Calculated properties

amorphous In-Ga-Zn oxide (In:Ga:Zn = 2:1:2), In atom (neighbours O at 2.07, 2.14, 2.15, 2.16 and 2.22 Å; nearest metal Ga at 2.93 Å; 5.01 Å from the defect) at an O vacancy (charge +1; the missing O was bonded to 3 In and 1 Zn; nearest metals In at 2.0 Å, Zn at 2.1 Å, In at 2.2 Å, In at 2.6 Å and Zn at 3.6 Å); LAK on r2SCAN geometries (remark: a learned potential made the glass; this form is never the stable one in HSE06); s-projected atomic spin population (PAW sphere): 0.002 electrons; spin-up minus spin-down p occupancy of the atom's PAW sphere: 0.000 electrons; d component of the site-projected spin magnetisation (PAW sphere): 0.000 electrons
C_O in an amorphous-Al2O3 stack between Mo(110) electrodes carrying 6.2×10¹⁴ additional O per cm², within the amorphous Al2O3 layer, d = 8.9 Å from the electrode's outermost plane, interface 1, 3 Al neighbours, 8.9×10¹³ cm^-2; LAK (remark: one site in one model); q at E_F of the electrode: -1 e; number of electrons the electrode gains from the defect, from Bader analysis: -0.46; charge state of the C atom by Bader charge partitioning: -2.35 e
a single Co adatom on Ru(0001) with Mn in a quarter of its top layer; transition-state theory on r2SCAN+rVV10 with PBEsol's prefactor (remark: not checked against measurements; the program warned about an electronic state; the added element's arrangement is assumed); k_hop per path along the easiest direction (T = 25 °C): 4100 s⁻¹; k_hop per path along the easiest direction (T = 100 °C): 270000 s⁻¹; k_hop per path along the easiest direction (T = 250 °C): 3.1e+07 s⁻¹; k_hop per path along the easiest direction (T = 400 °C): 4.3e+08 s⁻¹
adsorbed molybdenum cluster of 6 atoms on clean TaC(100), not reacted with the substrate; RPBE (remark: the same calculation in r2SCAN+rVV10 missed its lab check; a larger cell may hold a lower, longer shape); energy of the heaped or upright form less the flat-lying form: 0.74 eV
the gas-phase silylation SiH2Cl2 + SiH2Cl2 → SiH2ClSiHCl2 + HCl; ωB97M-V//ωB97X-D3(BJ) (remark: not checked against measurements); enthalpy barrier at 298 K with respect to the free reactants on the singlet potential energy surface: 249.7 kJ/mol
Br⁻ formation from gaseous PdBr2 by electron-induced ion-pair dissociation, leaving PdBr⁺; ωB97M-V//ωB97X-D3(BJ) (remark: not checked against measurements); 0 K thermochemical limit for the reaction: 7.60 eV
the gas-phase dissociative ionization e⁻ + YCl3(SMe2) → YCl2(SMe2) + Cl⁺ + 2 e⁻; r2SCAN-D4//ωB97X-D3(BJ) (remark: not checked against measurements); 0 K thermochemical limit for the reaction: 18.73 eV
rhodium monosilicide (RhSi) (space group #62), hydrogen interstitial migration, highest-energy TS for 3D migration, H coordination: 1 Rh + 1 Si; r²SCAN; lower local-mode energy ħω_⊥ of hydrogen transverse to the path (frozen host): 97 meV; higher vibrational energy ħω of H perpendicular to the migration path (host atoms fixed): 206 meV
tungsten monocarbide (WC) (space group #187), vacancy-mediated copper diffusion, occupying the C lattice site, associated with a missing C atom; RPBE on r2SCAN geometries (remark: not checked against measurements); vacancy–solute binding energy, positive for attraction: 0.32 eV
Q³ α-cristobalite SiO2(101) surface (4.9 SiOH nm⁻²), band of the antisymmetric C-H stretch of CH3 bonded to N (the 2nd highest in wavenumber of 3 such; one mode per cell) at the reacting site after the step O-H* + Mo(NtBu)2(NMe2)2 → O-Mo(NtBu)2(NMe2)* + HNMe2, in-plane cell area of 1.6 nm²; rev-vdW-DF2 (remark: not checked against measurements; the product may have lower forms); infrared band strength per cell for out-of-plane polarisation: 1.3 km/mol
atomic N adsorbed on Si0.5Ge0.5(100), with OH on each dimer's Si and H on its Ge, on alternate sides of the row, at an adsorbate coverage of 0.82 per square nanometre; rev-vdW-DF2//r2SCAN+rVV10 (remark: not checked against measurements; the gap nearly closes, so it's sensitive to the cell and method; one random arrangement of the alloy; a bond of the surface opens); adsorption energy E_ads (negative = exothermic): -4.88 eV; adsorption energy referenced to half a gas-phase N2 molecule: 0.27 eV
amorphous In-Zn oxide (In:Zn = 1:2), Zn atom (bonded to 4 O; 3.82 Å from the defect) at interstitial H (charge -1; as a hydroxyl; nearest metals Zn at 2.3 Å, Zn at 2.4 Å, Zn at 2.5 Å, In at 2.8 Å and Zn at 3.0 Å); HSE06 on r2SCAN geometries (remark: such values missed their lab check; a learned potential made the glass; metals trap two of the electrons, and in HSE06 such forms are almost never as stable as charge +1); zinc-67 quadrupolar coupling C_Q: -11.6 MHz
TS(SiH2I2 + Cl → SiHI2 + HCl, gas-phase abstraction), reaction path with spin multiplicity 2; ωB97X-D3(BJ); magnitude of ν_imag: 448 1/cm; net charge of the first reactant fragment from Hirshfeld population analysis: -0.01 e; total spin population on the atoms of the first reactant: 0.05
reaction TaCp(CO)4* + H* → Ta(CO)4* + CpH* on Si-terminated TaSi2(10-12); r2SCAN+rVV10//rev-vdW-DF2 (remark: the same calculation in rev-vdW-DF2 missed its lab check; the surface itself rearranges; a lower path, on which other bonds change too, may exist; DFT didn't follow the whole path); E_act vs. separately adsorbed reactants: 1.78 eV
zinc-blende AlAs (space group F-43m), As on Al's site, charge +2, atom: Al with 4 As at 2.44 to 2.52 Å, 4.1 Å from the defect; r²SCAN; net Bader charge on Al in the ground state: 1.98 e; change in Al Bader charge relative to the perfect crystal: -0.01 e
the aqueous oxidation of the Si-Si bond of SiH2-SiH2 in the ring SiH2(SiH2)3 (a cluster model of amorphous silicon) by HO2⁻, 3 further explicit waters, etchant at 1 mol/L, multistep oxidation; r2SCAN-D4/SMD//B3LYP-D4 (remark: this method missed its lab check); ΔG_PC relative to isolated reactants (T = 25 °C): -533.7 kJ/mol